Simulation summary

r2SCAN gives Si: silicon with 2 C and 1 H added, and 2 Si removed, in charge state +1, structure b93ee3 an energy from the start of -0.27 eV.